We ran transition-state theory on HSE06-D3(BJ)//r²SCAN+rVV10 with a ωB97M-V cluster correction on the reaction Si(SiH3)4(g) → Si(SiH3)3* + SiH3* (dissociative adsorption) at the two atoms of one dimer (bare Ge and bare Ge) on Ge(001)-(2×1):H surface, apart from the reacting sites (2.56 nm² surface cell) (remark: r2SCAN+rVV10 missed its lab check on barriers; a lower path may exist) and found that its lg(k/s⁻¹), adsorbed state → TS, at 300 °C is 2.4, its lg(k/s⁻¹), adsorbed state → TS, at 400 °C is 3.8 and its lg(k/s⁻¹), adsorbed state → TS, at 500 °C is 4.9.
When the reaction O-VOCl2* + NH3 → O-VOCl(NH2)* + HCl (co-reactant's ligand exchange; following O-H* + VOCl3 → O-VOCl2* + HCl; the grafted V is bonded to one O of the surface) on α-cristobalite SiO2(101) with 4.9 single silanols per nm² (1.63 nm² cell) is calculated with transition-state theory on RPBE//r²SCAN+rVV10 (remark: r2SCAN+rVV10 missed its lab check on barriers), the lg(k/s⁻¹), adsorbed state → TS, at 300 °C is 3.9.